CoAg2Cu (P3m1) was studied in WC (remark: doubtful: it includes the strain energy of another functional's geometry), where its formation enthalpy equals 0.2 eV atom⁻¹.
Within HSE06, the (110) surface of GdCu2In (Fm-3m) (9.3 Å film) is found to have an average DOS within approximately ±0.2 eV of the Fermi level of 0.453 states/eV per atom, an electron spin polarization in an energy window around EF of -7.30 % and a largest local magnetic moment (spin contribution) of 7.169 μB.
Within LDA, the (11-20) surface plane of rhombohedral CaHfO3 (calcium hafnate) (R-3) (11.0 Å film) is found to have an EA of 2.6 eV.
Within PBEsol, a neutral P vacancy (site 3 of 3) in In6P3AsSb2 (Pm) (24-atom cell) is found to have a calculated energy gap between occupied and unoccupied states of 0.000 eV.
The (100) surface plane of orthorhombic YB2C (Pbam) (13.4 Å film) was studied in PBEsol, where its average DOS within approximately ±0.2 eV of the Fermi level equals 0.196 states/eV per atom.
Neutral interstitial copper (Cu_{i}) in cubic Fr2AgF6 (Fm-3m) (36-atom cell) was studied in HSE06 (remark: doubtful: the cells may be in different spin or electronic states, so their differences needn't come from the stated change), where its total spin magnetic moment of the cell equals 2.999 μB.
Within CAM-B3LYP, a ruthenium substitutional on niobium (Ru_{Nb}) in fergusonite lanthanum niobate (C2/c) (1 in 4) is found to have a calculated energy gap between occupied and unoccupied states of 5.195 eV, a total spin magnetic moment of the cell of 1 μB and a largest local magnetic moment (spin contribution) of 0.563 μB.
Within HSE06, trigonal BeAcGeH (P3m1) is found to have a calculated widest DOS gap near the Fermi level EF of 0.999 eV and a calculated energy gap between occupied and unoccupied states of 0.999 eV.
Within PET-MAD-S 1.6 (machine-learned potential), BiF3 (Cmcm) is found to have a formation enthalpy of -2.6 eV atom⁻¹. In the lab, BiF3 (phase not stated) shows a formation enthalpy of -909.2 kJ/mol, or -2.356 eV/atom (298.15 K).
orthorhombic RuCu6Ni2 (Immm) was studied in r²SCAN, where its bulk modulus equals 183 GPa.
SrY3Pd4 (Cm) was studied in r²SCAN, where its density ρ equals 6.917 g/cm3, its average nearest-neighbor distance ⟨dNN⟩ equals 2.907 Å, its lattice constant a equals 7.735 Å, its b-axis lattice constant equals 8.974 Å, its c-axis lattice parameter equals 5.733 Å and its lattice parameter β (conventional cell) equals 109.8 deg.
Neutral interstitial hydrogen (H_{i}) in monoclinic SrZnB2O5 (C2) (27-atom cell, from the pure elements) was studied in r²SCAN, where its defect formation energy equals 3.0 eV.
The (11-20) surface plane of rhombohedral KScSeTe (R3m) (8.2 Å film) was studied in PBEsol, where its ionization potential equals 4.5 eV.
The (0001) surface plane of rhombohedral La2Pd6P (R-3m) (22.6 Å film) was studied in PBEsol, where its average DOS within approximately ±0.2 eV of the Fermi level equals 0.534 states/eV per atom.
The (11-20) surface plane of rhombohedral CrWN2 (R3m) (8.5 Å film) was studied in vdW-DF-cx (remark: not the ground state), where its average DOS within approximately ±0.2 eV of the Fermi level equals 0.614 states/eV per atom, its electron spin polarization in an energy window around EF equals 14.70 % and its largest local magnetic moment (spin contribution) equals 3.557 μB.
Within HSE06, an iron substitutional on silicon (Fe_{Si}) (6-fold site) in hexagonal Pt2Si3 (P63/mmc) (4.17% Fe) is found to have an average DOS within approximately ±0.4 eV of the Fermi level of 0.221 states/eV per atom, an electron spin polarization in an energy window around EF of 4.75 %, a total spin magnetic moment of the cell of 3.565 μB and a largest local magnetic moment (spin contribution) of 3.555 μB.
Within r2SCAN+SOC, rhombohedral Mg4PdAu2 (R-3m) is found to have an average DOS within approximately ±0.2 eV of the Fermi level of 0.310 states/eV per atom.
The (110) surface plane of orthorhombic AuCu2Zn (Pmm2) (4.3 Å film) was studied in HSE06, where its calculated band-gap energy equals 0.0 eV.
The (100) surface of Sr2Ag2In (C2/c) (10.2 Å film) was studied in PBEsol, where its average DOS within approximately ±0.2 eV of the Fermi level equals 0.615 states/eV per atom.
A zirconium substitutional on gallium (Zr_{Ga}) in cubic gallium nitride (1 in 16) was studied in BEEF-vdW (remark: doubtful), where its substitution energy E_sub equals -0.2 eV.
Neutral gold on the silver site (Au_{Ag}) in monoclinic AuAgCuIn3 (C2/m) (36-atom cell, from the pure elements) was studied in r²SCAN, where its defect formation energy equals -0.4 eV.
Within r2SCAN+D4, the (11-20) surface plane of rhombohedral In4P3As (R3m) (10.5 Å film) is found to have an EA of 4.0 eV.
Within r²SCAN, W4Mo5 (I4/mmm) is found to have an average DOS within approximately ±0.2 eV of the Fermi level of 0.491 states/eV per atom.
Within r2SCAN+D3(BJ), Zr2S3Se (Pmn21) is found to have a volume per atom of 24 Å3/atom.